DFT results

InAlAsSb (space group R3m), (11-20) surface, 4.4 Å film; DFT-PBE; electron affinity χ 3.7 eV